Computed values

compound & symmetry & case & theory & DOS near E$_F$ (about ±0.4 eV) [states/eV per atom] & spin polarisation near the Fermi level [%] & net spin magnetisation per cell [μ_B] & maximum local spin moment [μ_B] \\
\hline
trigonal TaNbW$_2$Co$_8$ & P3m1, #156 & neutral cobalt vacancy ($\mathrm{V_{Co}}$) (site 2 of 4), cell size N$_{atoms}$ = 36 & r2SCAN+rVV10 & 1.044 & -28.46 & 39.82 & 1.754 \\